Relaxed structures from a DFT study of Ar on Rh's site at the 1/2⟨110⟩ edge dislocation in Rh (Fm-3m)

They can include metastable forms and reference structures, such as a clean host or a free molecule. Learned potentials proposed many of the starting structures, and made any amorphous part.

The defect in the dipole's cell (ArRh743), relaxed in PBEsol with the first 500 atoms held:
744
Lattice="41.6992 0 0 0.0692 26.1953 2.3156 0 0 9.2623" pbc="T T T"
Rh 16.78 1.034 0.742
Rh 36.153 1.019 0.745
Rh 14 1.176 0.719
Rh 38.925 1.153 0.724
Rh 0.006 1.285 0.7
Rh 11.214 1.309 0.691
Rh 2.791 1.379 0.671
Rh 5.601 1.407 0.656
Rh 8.422 1.389 0.664
Rh 30.493 7.317 0.715
Rh 33.156 7.396 0.716
Rh 35.806 7.503 0.72
Rh 38.43 7.634 0.739
Rh 25.084 0.738 0.801
Rh 27.861 0.737 0.801
Rh 22.314 0.795 0.788
Rh 30.628 0.792 0.788
Rh 19.55 0.901 0.766
Rh 33.389 0.894 0.767
Rh 14.578 7.658 0.751
Rh 12.017 7.824 0.811
Rh 41.007 7.792 0.788
Rh 1.848 7.905 0.868
Rh 4.384 7.889 0.949
Rh 9.481 7.899 0.9
Rh 6.939 7.875 0.963
Rh 7.033 3.547 1.344
Rh 12.718 3.399 1.441
Rh 1.308 3.503 1.411
Rh 9.903 3.521 1.391
Rh 4.162 3.551 1.354
Rh 23.738 2.932 1.529
Rh 26.478 2.904 1.532
Rh 29.216 2.93 1.529
Rh 20.998 3.008 1.517
Rh 31.953 3.004 1.519
Rh 18.252 3.119 1.499
Rh 34.696 3.109 1.502
Rh 37.447 3.234 1.481
Rh 15.493 3.253 1.474
Rh 40.213 3.371 1.452
Rh 31.776 9.541 1.483
Rh 34.407 9.638 1.492
Rh 37.022 9.764 1.509
Rh 13.395 9.936 1.548
Rh 39.62 9.91 1.537
Rh 34.248 16.243 1.51
Rh 36.844 16.389 1.54
Rh 0.509 10.043 1.577
Rh 3.093 10.103 1.615
Rh 5.663 10.103 1.632
Rh 8.229 10.099 1.623
Rh 10.809 10.058 1.59
Rh 39.457 16.518 1.558
Rh 0.388 16.619 1.567
Rh 10.941 16.633 1.568
Rh 3.026 16.684 1.574
Rh 5.665 16.708 1.577
Rh 8.304 16.691 1.575
Rh 5.607 5.671 1.94
Rh 2.731 5.662 2.002
Rh 8.459 5.662 1.965
Rh 11.401 5.601 2.108
Rh 16.992 5.339 2.244
Rh 35.967 5.327 2.25
Rh 14.24 5.472 2.208
Rh 38.702 5.452 2.223
Rh 41.498 5.583 2.156
Rh 7.062 25.436 2.25
Rh 22.426 5.138 2.272
Rh 25.132 5.09 2.277
Rh 27.836 5.09 2.277
Rh 30.541 5.136 2.273
Rh 19.714 5.225 2.262
Rh 33.25 5.219 2.264
Rh 33.052 11.78 2.257
Rh 35.662 11.901 2.276
Rh 38.263 12.043 2.299
Rh 12.157 12.201 2.336
Rh 40.862 12.181 2.328
Rh 35.438 18.519 2.309
Rh 38.056 18.652 2.33
Rh 1.667 18.846 2.336
Rh 40.704 18.763 2.335
Rh 4.334 18.893 2.336
Rh 7.002 18.897 2.336
Rh 9.669 18.858 2.336
Rh 34.92 25 2.33
Rh 37.693 25.135 2.309
Rh 15.367 25.154 2.306
Rh 12.598 25.284 2.283
Rh 40.458 25.262 2.287
Rh 1.52 25.368 2.266
Rh 4.286 25.429 2.251
Rh 9.834 25.385 2.261
Rh 1.765 12.274 2.36
Rh 4.365 12.309 2.383
Rh 6.959 12.308 2.386
Rh 9.555 12.281 2.368
Rh 29.353 24.784 2.384
Rh 32.139 24.871 2.355
Rh 15.391 1.105 3.046
Rh 37.538 1.086 3.05
Rh 12.607 1.247 3.021
Rh 40.314 1.221 3.028
Rh 1.398 1.339 3
Rh 4.191 1.401 2.976
Rh 7.014 1.404 2.972
Rh 9.82 1.358 2.991
Rh 29.16 7.291 3.031
Rh 31.826 7.352 3.031
Rh 34.484 7.447 3.033
Rh 15.878 7.583 3.05
Rh 37.122 7.566 3.042
Rh 34.305 14.039 3.05
Rh 26.473 0.73 3.118
Rh 20.932 0.843 3.093
Rh 23.698 0.76 3.112
Rh 29.246 0.758 3.112
Rh 32.009 0.839 3.093
Rh 18.166 0.966 3.069
Rh 34.77 0.955 3.071
Rh 13.291 7.742 3.093
Rh 39.725 7.71 3.074
Rh 0.58 7.864 3.14
Rh 36.904 14.182 3.078
Rh 39.507 14.319 3.099
Rh 0.423 14.427 3.116
Rh 10.9 14.44 3.12
Rh 3.044 14.491 3.131
Rh 5.663 14.512 3.139
Rh 8.281 14.496 3.134
Rh 36.52 20.767 3.131
Rh 39.245 20.887 3.111
Rh 0.26 20.987 3.099
Rh 11.084 21.003 3.098
Rh 2.967 21.057 3.092
Rh 5.671 21.086 3.089
Rh 8.376 21.067 3.091
Rh 3.115 7.908 3.229
Rh 10.748 7.88 3.169
Rh 33.753 20.635 3.176
Rh 5.66 7.875 3.282
Rh 8.213 7.888 3.255
Rh 2.727 3.541 3.696
Rh 5.598 3.55 3.658
Rh 8.47 3.543 3.677
Rh 11.318 3.47 3.736
Rh 25.108 2.911 3.847
Rh 27.847 2.91 3.847
Rh 22.369 2.965 3.84
Rh 30.584 2.962 3.841
Rh 19.627 3.06 3.824
Rh 33.324 3.054 3.827
Rh 16.875 3.184 3.803
Rh 36.07 3.17 3.808
Rh 14.108 3.325 3.774
Rh 38.828 3.302 3.783
Rh 41.604 3.441 3.75
Rh 33.093 9.586 3.803
Rh 35.717 9.698 3.815
Rh 38.323 9.835 3.837
Rh 35.545 16.317 3.842
Rh 1.567 23.199 3.843
Rh 9.782 23.215 3.841
Rh 4.304 23.256 3.836
Rh 7.043 23.263 3.835
Rh 12.102 10.006 3.884
Rh 40.914 9.983 3.872
Rh 1.802 10.084 3.913
Rh 4.38 10.106 3.942
Rh 6.945 10.101 3.946
Rh 9.517 10.087 3.924
Rh 38.149 16.457 3.866
Rh 40.77 16.573 3.879
Rh 1.706 16.656 3.886
Rh 4.346 16.701 3.892
Rh 6.985 16.704 3.892
Rh 9.623 16.667 3.887
Rh 32.239 22.713 3.938
Rh 35.018 22.852 3.903
Rh 37.778 22.985 3.877
Rh 12.524 23.124 3.856
Rh 40.526 23.104 3.858
Rh 9.921 5.642 4.338
Rh 4.181 5.672 4.271
Rh 7.027 5.668 4.258
Rh 1.252 5.631 4.398
Rh 15.623 5.404 4.545
Rh 12.839 5.542 4.488
Rh 40.089 5.519 4.515
Rh 23.779 5.109 4.591
Rh 26.484 5.084 4.593
Rh 29.188 5.107 4.591
Rh 21.071 5.178 4.583
Rh 31.895 5.173 4.585
Rh 18.355 5.279 4.57
Rh 34.607 5.27 4.573
Rh 37.33 5.388 4.554
Rh 34.359 11.836 4.581
Rh 36.964 11.971 4.602
Rh 39.562 12.115 4.629
Rh 34.145 18.441 4.602
Rh 36.742 18.589 4.638
Rh 39.378 18.711 4.65
Rh 16.755 25.083 4.633
Rh 36.308 25.068 4.635
Rh 13.981 25.221 4.61
Rh 39.076 25.2 4.614
Rh 0.14 25.319 4.592
Rh 11.216 25.34 4.587
Rh 2.901 25.405 4.573
Rh 5.673 25.44 4.565
Rh 8.449 25.417 4.569
Rh 0.464 12.235 4.659
Rh 10.856 12.248 4.668
Rh 3.066 12.298 4.689
Rh 5.662 12.311 4.703
Rh 8.256 12.3 4.695
Rh 0.334 18.808 4.651
Rh 11.001 18.823 4.651
Rh 3 18.874 4.652
Rh 5.669 18.9 4.652
Rh 8.336 18.883 4.652
Rh 30.748 24.82 4.686
Rh 33.53 24.933 4.658
Rh 0.006 1.285 5.331
Rh 11.214 1.309 5.322
Rh 2.791 1.379 5.302
Rh 5.601 1.407 5.287
Rh 8.422 1.389 5.295
Rh 30.493 7.317 5.347
Rh 33.156 7.396 5.347
Rh 25.084 0.738 5.432
Rh 27.861 0.737 5.432
Rh 22.314 0.795 5.419
Rh 30.628 0.792 5.419
Rh 19.55 0.901 5.397
Rh 33.389 0.894 5.398
Rh 16.78 1.034 5.373
Rh 36.153 1.019 5.376
Rh 14 1.176 5.35
Rh 38.925 1.153 5.355
Rh 35.806 7.503 5.351
Rh 38.43 7.634 5.37
Rh 14.578 7.658 5.382
Rh 12.017 7.824 5.443
Rh 41.007 7.792 5.419
Rh 35.604 14.11 5.38
Rh 38.204 14.253 5.405
Rh 40.813 14.378 5.423
Rh 1.733 14.465 5.44
Rh 9.59 14.474 5.443
Rh 37.885 20.829 5.435
Rh 40.603 20.94 5.42
Rh 1.614 21.026 5.41
Rh 9.729 21.04 5.409
Rh 12.44 20.958 5.419
Rh 4.32 21.077 5.406
Rh 7.023 21.083 5.405
Rh 1.848 7.905 5.5
Rh 9.481 7.899 5.531
Rh 4.354 14.506 5.452
Rh 6.972 14.509 5.454
Rh 35.145 20.702 5.464
Rh 4.384 7.889 5.58
Rh 6.939 7.875 5.594
Rh 1.308 3.503 6.042
Rh 7.033 3.547 5.975
Rh 9.903 3.521 6.022
Rh 4.162 3.551 5.985
Rh 20.998 3.008 6.148
Rh 18.252 3.119 6.13
Rh 34.696 3.109 6.133
Rh 37.447 3.234 6.112
Rh 15.493 3.252 6.105
Rh 12.718 3.399 6.072
Rh 40.213 3.371 6.083
Rh 31.776 9.541 6.114
Rh 34.407 9.638 6.123
Rh 37.022 9.764 6.14
Rh 34.248 16.243 6.141
Rh 5.673 23.266 6.15
Rh 23.738 2.932 6.16
Rh 26.478 2.904 6.163
Rh 29.216 2.93 6.161
Rh 31.953 3.004 6.15
Rh 13.395 9.936 6.179
Rh 39.62 9.91 6.169
Rh 0.509 10.043 6.208
Rh 3.093 10.103 6.246
Rh 10.809 10.058 6.221
Rh 36.844 16.389 6.171
Rh 39.457 16.518 6.189
Rh 0.388 16.619 6.198
Rh 10.941 16.633 6.199
Rh 3.026 16.684 6.205
Rh 5.665 16.708 6.208
Rh 8.304 16.691 6.206
Rh 33.633 22.782 6.235
Rh 36.4 22.92 6.205
Rh 39.153 23.047 6.183
Rh 13.897 23.066 6.181
Rh 0.198 23.155 6.166
Rh 2.935 23.233 6.154
Rh 8.413 23.245 6.153
Rh 11.152 23.174 6.163
Rh 5.663 10.103 6.263
Rh 8.229 10.099 6.254
Rh 2.731 5.662 6.633
Rh 5.607 5.671 6.571
Rh 8.459 5.662 6.597
Rh 11.401 5.601 6.739
Rh 14.24 5.472 6.839
Rh 41.498 5.583 6.787
Rh 22.426 5.138 6.903
Rh 25.132 5.09 6.908
Rh 27.836 5.09 6.908
Rh 30.541 5.136 6.904
Rh 19.714 5.225 6.893
Rh 33.25 5.219 6.895
Rh 16.992 5.339 6.875
Rh 35.967 5.327 6.881
Rh 38.702 5.452 6.854
Rh 33.052 11.78 6.888
Rh 35.662 11.901 6.907
Rh 38.263 12.043 6.93
Rh 35.438 18.519 6.94
Rh 37.693 25.135 6.94
Rh 15.367 25.154 6.937
Rh 12.598 25.284 6.914
Rh 40.458 25.262 6.919
Rh 1.52 25.368 6.897
Rh 4.286 25.429 6.883
Rh 7.062 25.436 6.881
Rh 9.834 25.385 6.892
Rh 12.157 12.201 6.967
Rh 40.862 12.181 6.959
Rh 1.765 12.274 6.991
Rh 4.365 12.309 7.014
Rh 6.959 12.308 7.017
Rh 9.555 12.281 6.999
Rh 38.056 18.652 6.961
Rh 1.667 18.846 6.967
Rh 40.704 18.763 6.967
Rh 4.334 18.893 6.967
Rh 7.002 18.897 6.967
Rh 9.669 18.858 6.967
Rh 29.353 24.784 7.015
Rh 32.139 24.871 6.986
Rh 34.92 25 6.961
Rh 1.398 1.339 7.631
Rh 4.191 1.401 7.607
Rh 7.014 1.404 7.603
Rh 9.82 1.358 7.622
Rh 26.473 0.73 7.749
Rh 20.932 0.843 7.724
Rh 23.698 0.76 7.743
Rh 29.246 0.758 7.742
Rh 32.009 0.839 7.724
Rh 18.166 0.966 7.7
Rh 34.77 0.955 7.702
Rh 15.391 1.105 7.677
Rh 37.538 1.086 7.681
Rh 12.607 1.247 7.652
Rh 40.314 1.221 7.659
Rh 29.16 7.291 7.662
Rh 31.826 7.352 7.662
Rh 34.484 7.447 7.663
Rh 15.878 7.583 7.681
Rh 37.122 7.566 7.673
Rh 13.291 7.742 7.723
Rh 39.725 7.71 7.705
Rh 34.305 14.039 7.682
Rh 36.904 14.182 7.709
Rh 39.507 14.319 7.73
Rh 0.423 14.427 7.747
Rh 39.245 20.887 7.742
Rh 0.26 20.987 7.73
Rh 11.084 21.003 7.729
Rh 2.967 21.057 7.723
Rh 5.671 21.086 7.721
Rh 8.376 21.067 7.722
Rh 0.58 7.864 7.771
Rh 10.748 7.88 7.8
Rh 10.9 14.44 7.751
Rh 3.044 14.491 7.762
Rh 5.663 14.512 7.77
Rh 8.281 14.496 7.765
Rh 33.753 20.635 7.808
Rh 36.52 20.767 7.763
Rh 3.115 7.909 7.86
Rh 5.66 7.875 7.913
Rh 8.213 7.888 7.885
Rh 2.727 3.541 8.327
Rh 5.598 3.55 8.288
Rh 8.47 3.543 8.308
Rh 16.874 3.183 8.434
Rh 36.07 3.17 8.439
Rh 14.108 3.325 8.405
Rh 38.828 3.302 8.414
Rh 41.604 3.441 8.381
Rh 11.318 3.469 8.366
Rh 33.093 9.586 8.434
Rh 35.717 9.698 8.446
Rh 25.108 2.911 8.478
Rh 27.847 2.91 8.478
Rh 22.369 2.965 8.471
Rh 30.584 2.962 8.472
Rh 19.627 3.06 8.455
Rh 33.324 3.054 8.457
Rh 38.323 9.835 8.468
Rh 12.102 10.006 8.515
Rh 40.914 9.983 8.503
Rh 1.802 10.084 8.544
Rh 35.545 16.317 8.473
Rh 38.149 16.457 8.497
Rh 40.77 16.573 8.51
Rh 1.706 16.656 8.517
Rh 4.346 16.701 8.523
Rh 6.985 16.704 8.523
Rh 9.623 16.667 8.518
Rh 35.018 22.852 8.534
Rh 37.778 22.985 8.508
Rh 12.524 23.124 8.487
Rh 40.526 23.104 8.489
Rh 1.567 23.199 8.474
Rh 9.782 23.215 8.472
Rh 4.304 23.256 8.467
Rh 7.043 23.263 8.466
Rh 4.38 10.106 8.573
Rh 6.945 10.101 8.577
Rh 9.517 10.087 8.555
Rh 32.239 22.713 8.569
Rh 4.181 5.672 8.902
Rh 7.027 5.668 8.889
Rh 1.251 5.631 9.029
Rh 9.921 5.642 8.969
Rh 12.839 5.542 9.119
Rh 40.089 5.519 9.145
Rh 23.779 5.109 9.221
Rh 26.484 5.084 9.224
Rh 29.188 5.107 9.222
Rh 21.071 5.178 9.214
Rh 31.895 5.173 9.216
Rh 18.355 5.279 9.201
Rh 34.607 5.27 9.204
Rh 15.623 5.404 9.176
Rh 37.33 5.388 9.185
Rh 34.359 11.836 9.212
Rh 36.964 11.971 9.233
Rh 34.145 18.441 9.233
Rh 13.981 25.221 9.241
Rh 39.076 25.2 9.245
Rh 0.14 25.319 9.223
Rh 11.216 25.34 9.218
Rh 2.901 25.405 9.204
Rh 5.673 25.44 9.196
Rh 8.449 25.417 9.2
Rh 39.562 12.115 9.259
Rh 0.464 12.235 9.29
Rh 10.856 12.248 9.299
Rh 3.066 12.298 9.32
Rh 5.662 12.311 9.334
Rh 8.256 12.3 9.326
Rh 36.742 18.589 9.269
Rh 39.378 18.711 9.28
Rh 0.334 18.808 9.282
Rh 11.001 18.823 9.282
Rh 3 18.874 9.282
Rh 5.669 18.9 9.283
Rh 8.336 18.883 9.282
Rh 30.748 24.82 9.317
Rh 33.53 24.933 9.288
Rh 16.755 25.083 9.264
Rh 36.308 25.068 9.266
Rh 35.604 14.11 10.011
Rh 38.204 14.253 10.035
Rh 1.614 21.026 10.041
Rh 9.729 21.04 10.04
Rh 12.44 20.958 10.05
Rh 4.32 21.078 10.036
Rh 7.023 21.083 10.036
Rh 40.813 14.378 10.054
Rh 1.733 14.465 10.071
Rh 4.354 14.506 10.083
Rh 6.972 14.509 10.085
Rh 9.59 14.474 10.074
Rh 35.145 20.702 10.095
Rh 37.885 20.829 10.066
Rh 40.603 20.94 10.051
Rh 36.4 22.92 10.836
Rh 39.153 23.047 10.813
Rh 13.897 23.066 10.812
Rh 0.198 23.155 10.796
Rh 2.935 23.233 10.785
Rh 8.413 23.245 10.784
Rh 11.152 23.174 10.794
Rh 5.673 23.266 10.781
Rh 33.633 22.782 10.866
Rh 22.492 7.314 0.717
Rh 25.159 7.273 0.716
Rh 27.826 7.274 0.715
Rh 19.83 7.399 0.718
Rh 17.188 7.514 0.725
Rh 26.505 16.077 1.421
Rh 29.078 16.066 1.433
Rh 21.222 9.536 1.486
Rh 23.861 9.474 1.479
Rh 26.499 9.462 1.474
Rh 29.138 9.482 1.477
Rh 18.596 9.646 1.497
Rh 15.986 9.781 1.516
Rh 21.331 16.121 1.521
Rh 23.945 16.068 1.482
Rh 31.66 16.115 1.467
Rh 18.764 16.249 1.515
Rh 16.172 16.404 1.54
Rh 13.565 16.535 1.556
Rh 22.689 18.274 2.124
Rh 25.232 18.303 2.071
Rh 27.79 18.289 2.091
Rh 25.195 11.662 2.231
Rh 27.812 11.663 2.229
Rh 30.433 11.698 2.241
Rh 30.328 18.262 2.17
Rh 20.14 18.374 2.229
Rh 22.575 11.679 2.256
Rh 19.956 11.783 2.261
Rh 17.348 11.911 2.278
Rh 14.752 12.062 2.304
Rh 32.866 18.359 2.255
Rh 17.579 18.529 2.302
Rh 14.969 18.67 2.327
Rh 12.328 18.78 2.334
Rh 18.144 25.014 2.33
Rh 23.724 24.792 2.384
Rh 26.55 24.772 2.399
Rh 20.931 24.877 2.359
Rh 23.825 7.289 3.033
Rh 26.493 7.269 3.031
Rh 21.16 7.354 3.034
Rh 18.507 7.455 3.036
Rh 21.307 13.923 3.029
Rh 23.91 13.865 3.003
Rh 26.506 13.859 2.976
Rh 29.102 13.868 2.988
Rh 31.705 13.924 3.018
Rh 18.706 14.041 3.048
Rh 16.112 14.195 3.077
Rh 13.511 14.337 3.101
Rh 16.528 20.784 3.134
Rh 13.799 20.906 3.111
Rh 19.307 20.647 3.194
Rh 22.227 20.537 3.338
Rh 30.876 20.531 3.303
Rh 25.136 20.515 3.412
Rh 27.963 20.5 3.413
Rh 25.233 16.076 3.729
Rh 27.796 16.067 3.734
Rh 22.541 9.509 3.795
Rh 25.181 9.465 3.791
Rh 27.819 9.466 3.791
Rh 30.458 9.506 3.795
Rh 19.907 9.589 3.805
Rh 17.289 9.71 3.821
Rh 14.689 9.857 3.846
Rh 22.647 16.091 3.759
Rh 30.368 16.08 3.763
Rh 20.048 16.176 3.803
Rh 32.954 16.172 3.805
Rh 17.466 16.327 3.84
Rh 14.872 16.473 3.864
Rh 12.254 16.589 3.878
Rh 20.832 22.714 3.946
Rh 18.04 22.864 3.905
Rh 15.276 23.004 3.877
Rh 23.68 22.641 3.999
Rh 26.553 22.63 4.026
Rh 29.414 22.627 3.993
Rh 23.953 18.315 4.407
Rh 26.51 18.302 4.389
Rh 29.06 18.267 4.442
Rh 26.505 11.658 4.541
Rh 29.123 11.675 4.549
Rh 21.408 18.3 4.487
Rh 31.595 18.294 4.53
Rh 21.264 11.733 4.571
Rh 23.887 11.674 4.556
Rh 31.744 11.733 4.564
Rh 18.648 11.844 4.581
Rh 16.048 11.984 4.605
Rh 13.454 12.136 4.635
Rh 18.868 18.447 4.59
Rh 16.281 18.604 4.634
Rh 13.652 18.729 4.647
Rh 22.328 24.825 4.688
Rh 25.133 24.775 4.708
Rh 27.957 24.772 4.708
Rh 19.54 24.939 4.658
Rh 22.492 7.315 5.348
Rh 25.16 7.274 5.346
Rh 27.827 7.274 5.346
Rh 19.829 7.399 5.348
Rh 22.609 13.904 5.337
Rh 25.212 13.864 5.299
Rh 27.804 13.861 5.296
Rh 30.404 13.889 5.318
Rh 33.006 13.975 5.35
Rh 17.187 7.514 5.356
Rh 20.003 13.975 5.351
Rh 17.408 14.118 5.379
Rh 14.812 14.269 5.405
Rh 12.207 14.394 5.426
Rh 15.161 20.848 5.436
Rh 32.339 20.574 5.54
Rh 17.91 20.713 5.471
Rh 20.753 20.574 5.571
Rh 23.715 20.548 5.7
Rh 26.549 20.505 5.735
Rh 29.406 20.506 5.69
Rh 21.344 16.133 6.045
Rh 23.957 16.101 5.996
Rh 26.508 16.071 6.035
Rh 21.223 9.533 6.115
Rh 23.86 9.472 6.108
Rh 26.498 9.465 6.107
Rh 29.138 9.482 6.108
Rh 18.598 9.651 6.129
Rh 15.987 9.78 6.147
Rh 29.079 16.066 6.058
Rh 31.661 16.116 6.1
Rh 18.768 16.242 6.13
Rh 16.173 16.402 6.165
Rh 13.566 16.535 6.188
Rh 19.433 22.783 6.237
Rh 16.657 22.935 6.206
Rh 25.124 22.639 6.336
Rh 27.984 22.623 6.331
Rh 22.243 22.667 6.286
Rh 30.836 22.657 6.278
Rh 25.221 18.289 6.724
Rh 27.787 18.287 6.721
Rh 22.682 18.385 6.711
Rh 30.326 18.262 6.8
Rh 25.201 11.648 6.858
Rh 22.575 11.681 6.872
Rh 27.815 11.663 6.861
Rh 30.433 11.699 6.872
Rh 19.952 11.769 6.888
Rh 17.347 11.912 6.909
Rh 14.752 12.062 6.935
Rh 20.151 18.337 6.879
Rh 32.865 18.36 6.886
Rh 17.583 18.528 6.93
Rh 14.972 18.669 6.957
Rh 12.329 18.78 6.965
Rh 23.727 24.793 7.016
Rh 26.548 24.771 7.027
Rh 20.932 24.876 6.987
Rh 18.148 25.01 6.96
Rh 23.93 13.806 7.608
Rh 21.291 13.865 7.64
Rh 26.508 13.861 7.608
Rh 29.102 13.868 7.619
Rh 23.825 7.287 7.663
Rh 26.494 7.268 7.661
Rh 21.159 7.351 7.663
Rh 18.505 7.452 7.666
Rh 31.704 13.926 7.65
Rh 18.707 14.044 7.68
Rh 16.113 14.196 7.708
Rh 13.512 14.338 7.732
Rh 13.8 20.906 7.742
Rh 19.311 20.637 7.82
Rh 16.53 20.783 7.766
Rh 30.877 20.53 7.934
Rh 25.149 20.534 8.034
Rh 27.966 20.5 8.043
Rh 22.254 20.563 7.983
Rh 22.541 9.499 8.428
Rh 25.181 9.46 8.423
Rh 27.819 9.466 8.422
Rh 30.458 9.507 8.427
Rh 19.906 9.582 8.438
Ar 22.665 16.092 8.386
Rh 25.242 16.086 8.36
Rh 27.785 16.067 8.365
Rh 30.356 16.08 8.393
Rh 20.03 16.18 8.439
Rh 32.954 16.172 8.436
Rh 17.288 9.71 8.452
Rh 14.689 9.857 8.477
Rh 17.47 16.327 8.469
Rh 14.881 16.471 8.494
Rh 12.254 16.589 8.509
Rh 18.042 22.861 8.535
Rh 15.276 23.003 8.508
Rh 29.415 22.627 8.624
Rh 20.828 22.72 8.571
Rh 23.69 22.653 8.637
Rh 26.559 22.635 8.657
Rh 26.511 18.301 9.024
Rh 23.954 18.42 9.033
Rh 29.06 18.266 9.073
Rh 21.263 11.718 9.201
Rh 23.886 11.66 9.185
Rh 26.503 11.659 9.176
Rh 29.121 11.676 9.181
Rh 31.743 11.734 9.195
Rh 18.651 11.843 9.216
Rh 16.05 11.986 9.237
Rh 31.594 18.291 9.161
Rh 18.859 18.44 9.22
Rh 21.405 18.369 9.155
Rh 13.454 12.136 9.266
Rh 16.278 18.605 9.265
Rh 13.652 18.727 9.277
Rh 22.327 24.826 9.319
Rh 25.138 24.778 9.342
Rh 27.96 24.774 9.34
Rh 19.539 24.94 9.29
Rh 25.194 13.879 9.919
Rh 27.799 13.862 9.927
Rh 30.401 13.89 9.949
Rh 22.606 13.821 9.998
Rh 20.02 13.989 9.972
Rh 33.005 13.975 9.981
Rh 17.412 14.119 10.01
Rh 14.815 14.27 10.037
Rh 12.207 14.394 10.056
Rh 17.911 20.715 10.104
Rh 15.161 20.848 10.067
Rh 20.735 20.602 10.2
Rh 32.338 20.573 10.171
Rh 29.403 20.505 10.322
Rh 26.545 20.507 10.369
Rh 23.699 20.557 10.365
Rh 16.657 22.936 10.836
Rh 22.239 22.667 10.92
Rh 30.835 22.656 10.909
Rh 19.433 22.79 10.871
Rh 25.131 22.643 10.97
Rh 27.982 22.623 10.964
